gaseous dmamp⁻, singlet, anion of: 1-dimethylamino-2-methyl-2-propoxyl radical / ωB97X-D3(BJ) / carbon–oxygen bond length 1.356 Å